Calculated properties

strontium-doped Hf₀.₂₅Zr₀.₇₅O₂ in the polar Pca2_1 phase, Sr on 6.25% of cation sites with compensating V_O on 3.12% of O sites, stress-free, one quasi-random Zr23Hf7Sr2O62 cell, uniform polarization reversal through the tetragonal structure
functional: HSE06 on r2SCAN+rVV10 geometries
remark: not checked against measurements; the tetragonal structure is distorted; the reversed state isn't stable
activation energy to reach the tetragonal phase: 29.9 meV per formula unit

hafnium zirconate (HfZrO₄) (Pc, #7), Y(Hf), polar orthorhombic phase, Hf and Zr in alternate (001) planes, charge +1, spin 1, about C1 symmetry, nucleus: Hf with 7 O at 2.01 to 2.20 Å, 2.2 Å from the atom with the most spin
functional: r2SCAN on HSE06 geometries
remark: a lower, rearranged state exists; the defect's images may have set the spin's place; the isotropic part lacks core polarization
Hf-177 isotropic HFCC: -13.8 MHz
¹⁷⁷Hf anisotropic hyperfine parameter b (A∥ = a + 2b): -0.34 MHz

gaseous CF2ClCF2Cl, name: 1,2-dichlorotetrafluoroethane
functional: G0W0@ωB97X-D3(BJ)//ωB97X-D3(BJ)
remark: not checked against measurements
BE of occupied level 15 (levels counted from the highest, degeneracies grouped): 20.9 eV
BE of occupied level 16 (levels counted from the highest, degeneracies grouped): 21.1 eV
BE of occupied level 17 (levels counted from the highest, degeneracies grouped): 22.7 eV
BE of occupied level 18 (levels counted from the highest, degeneracies grouped): 24.6 eV
BE of occupied level 19 (levels counted from the highest, degeneracies grouped): 27.3 eV
BE of occupied level 20 (levels counted from the highest, degeneracies grouped): 27.7 eV

anatase titania (I4₁/amd, #141), N(O), net spin 2 μB at charge +3 and 1 μB at charge +2, in a metastable form at charge +2
functional: DD-r2SCAN
remark: one charge is never the lowest (negative U); such values missed their lab check
vertical photoluminescence energy for electron capture at charge +3: 0.22 eV
vertical photoionization energy for electron emission from charge state +2: 3.09 eV

first intermediate of Si-N bond cleavage by HF₂⁻ in the silicon nitride cluster model Si(OH)₃-NHSiH₃ in aqueous solution, 1 further explicit water, etchant at 1 mol/L, associative path; at this point: adduct
functional: ωB97M-V/SMD//B3LYP-D4
WBI(Si–N_leaving): 0.74
intrinsic atomic orbital partial charge on the central silicon atom: 1.87 e
partial charge on the leaving nitrogen from intrinsic atomic orbital analysis: -1.19 e
new-bond Si–F Wiberg index: 0.45

outward diffusive transport of hydrogen at the aluminum termination of θ-CuAl₂(001), 1.4 H atoms/nm², from its most stable site 2.15 to 5 Å deep to that up to 2.15 Å deep, no tunneling
functional: r2SCAN+rVV10 + harmonic transition-state theory on rescaled rev-vdW-DF2 geometries and vibrations
remark: not checked against measurements
common logarithm of the first-order rate constant (s⁻¹) at 200 °C: 10.1
common logarithm of the first-order rate constant (s⁻¹) at 300 °C: 10.6
common logarithm of the first-order rate constant (s⁻¹) at 400 °C: 11.0

zinc-blende SiGe (F4̄3m, #216), Zn(Si), an ordered alloy, charge -1, spin 1/2, about Cs symmetry, nucleus: Ge with 4 Si at 2.40 to 2.41 Å, 3.89 Å from the atom with the most spin, mean of 2 alike
functional: DD-PBE0 on HSE06 geometries
remark: probably depends on the cell's size; the isotropic part lacks core polarization
a_iso(⁷³Ge): -3.36 MHz
⁷³Ge anisotropic hf coupling A_aniso (A∥ = A_iso + 2A_aniso): -1.82 MHz

3-atom Re cluster on bare β-Si₃N₄(0001), lowest heaped or upright form
functional: r2SCAN+rVV10
remark: the surface is metastable, as it has a lower form
smallest Re-Re separation within the cluster: 2.22 Å
d_min(N_surf): 1.94 Å
Q_Bader of the cluster: 0.90 e
Hirshfeld-partitioned net spin moment on the supported cluster: 0.7 μ_B
adhesion energy from a single-point free-cluster reference at the supported geometry (positive if bound): 11.21 eV

low-density a-InGaZnO₄ (ρ = 5.53 g/cm³), O atom (of a hydroxyl; neighbours Ga at 1.92 Å (which has 5 O), Zn at 2.09 Å (4 O), Zn at 2.13 Å (4 O); H at 0.979 Å; 0.98 Å from the defect) at interstitial H (charge +1; as a hydroxyl; nearest metals Zn at 2.4 Å, Zn at 2.4 Å, Zn at 2.4 Å, Ga at 2.4 Å and In at 2.7 Å), 1 eV broadening, energy scale calibrated to ZnO's measured peak
functional: r2SCAN with half a core hole
remark: such values missed their lab check; a learned potential made the glass
O K-edge absorption threshold (taken at a cross-section of 0.25 Mb): 534.55 eV
O K-edge XAS centroid (528–548 eV): 540.18 eV
energy of the 1st of 2 peaks in the oxygen K-edge X-ray absorption spectrum: 537.2 eV
energy position of oxygen K-edge XANES peak 2 of 2: 539.8 eV

cubic yttrium(III) oxide, Ca(Y), on the Y site with 6 O neighbours at a mean 2.28 Å, net spin 2 μB at charge +1 and 1 μB at charge 0
functional: DD-r2SCAN
remark: the same atoms are lower as another defect; the host also self-traps holes; from an extrapolated curve; such barriers missed their lab check, and real ones can be far lower
classical barrier for hole capture at charge state 0 (configuration-coordinate diagram): 0.00 eV
Marcus barrier for valence-band hole capture by the 0 charge state: 0.01 eV

adsorbate-free rutile-type GeO₂(110), ordered monolayer of the alcohol C4H10O (R-OH → RO* + H*, R = butyl, H* on a surface anion), 4.2 molecules per nm², 3 per cell
functional: rev-vdW-DF2
remark: not checked against measurements; sensitive to the slab's thickness; protons moved, so the layer isn't quite the equation's product
energy change per molecule on reaction of the gas with the uncoated surface (negative if energy is released): -1.60 eV
reaction energy per unit area relative to the uncoated surface and gas-phase molecules (negative = favorable): -6.7 eV/nm²

clean Ge(100)-p(2×2) buckled-dimer surface after addition of 1.6 Br atoms per nm², recoil ejection of Br from the surface, kick along the outward normal to the Br atom, which has 1 Br-Ge bond to the surface and is outermost, 1.28 nm² cell at 0 K
functional: r2SCAN
interatomic distance in the Br–Ge bond to the surface before momentum transfer: 2.35 Å
Bader partial charge on the recoil bromine atom before it is kicked: -0.46 e

YAG (yttrium aluminum garnet), Cd(Al), on the 16a site with 6 O neighbours at a mean 1.92 Å
functional: r2SCAN
Q_Bader(Cd), q = -1: 1.31 e

α-cristobalite SiO₂(101) slab with single (Q3) silanols at a coverage of 4.9 nm⁻², O atom (in C10H24N3O3W; bonded to H and O; accepting 2 H bonds from O, donating an H bond to O) of the adsorbed product of the step O-W(NtBu)2(NMe2)* + O3 → O-W(NtBu)2(NMeCH2-OOOH)* (earlier: W(NtBu)2(NMe2)2 binds at O-H and loses NMe2 as HNMe2), coverage 0.61 per nm²
functional: r2SCAN on r2SCAN+rVV10 geometries
remark: the product may have lower forms
net Bader charge of the oxygen atom in the ground state: -0.70 e

hydroxylated α-Al2O3(0001), with 15.3 bridging OH per nm², C atom (in a molecule with no bond to the surface; bonded to 3 H and N; one of 4 alike) of intact adsorbed Hf(NEtMe)4, coverage 0.73 per nm²
functional: r2SCAN on r2SCAN+rVV10 geometries
net Bader charge of the carbon atom in the ground state: 0.34 e
q_Bader(C) with the core hole (hole charge included): -0.76 e
gain in QTAIM electron population of the adsorbate due to the core hole (exaggerates the charge transfer): 0.07
spread of the C 1s initial-state shifts across like atoms (highest minus lowest): 0.23 eV

hexagonal tungsten monocarbide (WC) (P6̄m2, #187), Bᵢ, most stable site, B next to 3 C, B taken from α-rhombohedral B
functional: r2SCAN+rVV10 on rescaled r2SCAN geometries
remark: not checked against measurements
heat of solution without zero-point correction: 0.80 eV

reaction Ir(cod)(Cp)* → Ir(cyclo[CCHCHCHCH])(cod)* + H* on Ir(111) precovered with 1.2 (Cp) per nm², 1.61 nm² cell, cod: 1,5-cyclooctadiene
functional: rev-vdW-DF2
remark: this method missed its lab check on clean surfaces' barriers
ETS − EIS, with the adsorbed reactant as initial state: 0.24 eV

indium(III) phosphide (InP), Re(In), net spin 1 μB at charge +1 and 0 μB at charge 0
functional: r2SCAN
remark: from an extrapolated curve; such barriers missed their lab check, and real ones can be far lower
classical barrier for hole capture at charge state 0 (configuration-coordinate diagram): 0.27 eV

a parallel bilayer of GaSe-type AlS in AbbA BccB stacking, sites lettered from the bottom, anions in capitals
functional: LDA
remark: not checked against measurements
VB edge position relative to E_vac on the upper side: -6.180 eV
conduction band edge with respect to the vacuum level above the slab: -4.468 eV

isolated Ag adatom at the B-type step (triangular microfacet) on Hf(0001)
functional: transition-state theory on r2SCAN+rVV10 with PBEsol's prefactor
remark: this method missed its lab check on barriers; the slab's magnetism may be an artefact
terrace hopping rate per path at 25 °C: 9.2e+09 s⁻¹
terrace hopping rate per path at 100 °C: 2.5e+10 s⁻¹

gaseous BCl(OH), name: chloro(hydroxo)boron
functional: G0W0@ωB97X-D3(BJ)//ωB97X-D3(BJ)
remark: not checked against measurements
BE of occupied level 7 (levels counted from the highest, degeneracies grouped): 15.4 eV
BE of occupied level 8 (levels counted from the highest, degeneracies grouped): 15.7 eV
BE of occupied level 9 (levels counted from the highest, degeneracies grouped): 16.1 eV
BE of occupied level 10 (levels counted from the highest, degeneracies grouped): 20.1 eV
BE of occupied level 11 (levels counted from the highest, degeneracies grouped): 25.9 eV
BE of occupied level 12 (levels counted from the highest, degeneracies grouped): 33.2 eV

hexagonal cobalt metal (Co) (P6₃/mmc, #194), freestanding 1.1 nm thick membrane with (112̄0) surface orientation, made, 9 atomic layers, 300 K, current along [1-100]
functional: r2SCAN on rescaled PBEsol geometries
remark: not checked against measurements; a lower magnetic state may have been missed
ballistic conductance per unit width for a Fermi level shift of -0.2 eV: 12.2 G₀/nm
ballistic conductance per unit width for a Fermi level shift of -0.1 eV: 13.0 G₀/nm
ballistic conductance per unit width for a Fermi level shift of +0.1 eV: 12.5 G₀/nm
ballistic conductance per unit width for a Fermi level shift of +0.2 eV: 13.7 G₀/nm

O(2×2)/Ru(0001) surface with hcp-site O at 1/4 ML coverage, surface Ru atom (bonded to H and 9 Ru, and to Si of the adsorbate; 1.2 Å below the adsorbate-free surface's top heavy atom) beside intact adsorbed SiH2(NMe2)2, coverage 0.99 per nm²
functional: r2SCAN ΔSCF on r2SCAN+rVV10 geometries
remark: its lab check passed, but had no case like this; at best metastable, as a reacted form is lower; a bond of the surface opens
BE(Ru 3d5/2) relative to the Fermi edge with single-line experimental calibration: 279.88 eV
ΔBE(Ru 3d5/2) vs. the substrate peak: -0.12 eV
Ru 3d5/2 CLS in the initial-state approximation, relative to the substrate peak: -0.21 eV
final-state (screening) contribution to the Ru 3d5/2 binding energy shift from the substrate line: 0.09 eV

ZnS (F-43m), Li on Zn's site at the Zn core of the 30° Shockley partial, Burgers vector 1/6⟨112⟩, line along ⟨110⟩, glide plane (111), core structure: glide set, unreconstructed, one defect per 15.2 Å of line
functional: r2SCAN
distance between lithium and its closest atom in the bulk, charge -1: 2.36 Å
Löwdin atomic charge on Li in the bulk (q = -1): 0.61 e